* initially bare NbN(100), after replacing 5.2 N per nm² by 3 F each, simulation cell with a 0.78 nm² cross-section parallel to the surface: r2SCAN+rVV10 (remark: a rebuilt layer, which a real surface needn't reach; the slab may be too thin) average Bader charge before modification on lifted surface Nb bonded to 5 added F 1.81 e, mean Bader charge after the modification, lifted surface Nb bonded to 5 F of the added atoms 2.88 e, ⟨d(Nb–N)⟩ before modification (unbroken back bonds, lifted surface Nb bound to 5 added F) 2.210 Å, mean interatomic distance r(Nb–N) in the modified structure for intact back bonds of outward-displaced surface Nb coordinated by 5 added F 2.015 Å
* the reaction Ir(MeCp)* + O* → Ir* + cyclo[C(CH3)CH(O)CHCHCH]* on Ir(100): rev-vdW-DF2 (remark: this method missed its lab check; the saddle is only one stage's, and another may be higher; DFT didn't follow the whole path) activation barrier with respect to the separately adsorbed reactants 2.49 eV
* 4H-SiC, Si-site vanadium neighboring a missing Si atom, Si_h–Si_k site pair, M(q = -2) = 1 μ_B, M(q = -3) = 0 μ_B: DFT-HSE06 (remark: the spin is unsure; may be a broken-symmetry spin state) total mass-weighted distortion ΔQ (-2/-3) 0.97 amu^½ Å, ΔR_max between charge states -2 and -3 0.11 Å
* SiCl2N(CH3)2* → SiClN(CH3)2* + Cl* on Si/Ti-terminated Ti5Si3(0001): rev-vdW-DF2 (remark: not checked against measurements; the program warned about an electronic state) reaction energy for separately adsorbed reactants and products -1.32 eV
* bare Co(0001), surface Co atom (bonded to H and 9 Co, and to N of the adsorbate; 0.2 Å above the adsorbate-free surface's top heavy atom) beside the adsorbed product of the step NMe2* → MeN=CH2* + H* (earlier: NMe2 is adsorbed alone), coverage 1.19 per nm²: PBEsol ΔSCF on r2SCAN+rVV10 geometries (remark: its lab check passed, but had no case like this; the product may have lower forms; about the mean of a spin-split line) Co 2p3/2 chemical shift referenced to the substrate's own Co 2p3/2 line -0.08 eV
* Ga-Zn-O in the amorphous phase (Ga:Zn at. ratio 5:1), O atom (bonded to 3 Ga and 1 Zn; 3.47 Å from the defect) at an O vacancy holding two H (charge +2; as one H on metal and a hydroxyl; the missing O was bonded to 3 Ga; nearest metals Ga at 1.8 Å, Ga at 1.8 Å, Ga at 2.5 Å, Ga at 3.3 Å and Ga at 3.4 Å): DFT-r2SCAN (remark: not checked against measurements; a learned potential made the glass; without the cell's charged background, about 0.2 eV higher per unit of positive charge; with the core hole its sign may differ) initial-state O 1s core-level shift (CLS) from the mean O binding energy in the defect-free film 0.03 eV, initial-state O 1s core-level binding energy shift relative to the same atom in the defect-free structure 0.05 eV
* α-cristobalite SiO2(101) surface with a single-silanol density of 4.9 nm⁻², reaction O-Mn(iPr-amd)* + H2O + H2O → O-Mn(OH)* + HiPr-amd + H2O (co-reactant's ligand exchange; following O-H* + Mn(iPr-amd)2 → O-Mn(iPr-amd)* + HiPr-amd; the grafted Mn is bonded to one O and one OH of the surface; iPr-amd = N,N'-diisopropylacetamidinato), cell cross-section 1.63 nm² parallel to the surface: r2SCAN+rVV10 R(H-O) in the transition-state geometry, new bond 1.28 Å, R(H-N) in the transition-state geometry, new bond 1.27 Å, R(Mn-O) in the transition-state geometry, new bond 2.12 Å, R(O-H) in the transition-state geometry, shorter of the two bonds broken 1.14 Å, transition-state interatomic distance of the O–H bond broken in the reaction, larger of two values 1.24 Å, R(Mn-N) in the transition-state geometry, shorter of the two bonds broken 2.14 Å
* sublimation 1/2 Ag2(C10H19N2)2(s) → AgC10H19N2(g) (C10H19N2 has SMILES CC(C)(C)N=C1CCC(C)(C)[N-]1), molecular solid, P21/c, 2 f.u. per primitive cell: PBE0-D4//rev-vdW-DF2 (remark: the same calculation in rev-vdW-DF2 missed its lab check on differences between like compounds) sublimation enthalpy ΔH_sub at 298 K 238.0 kJ mol⁻¹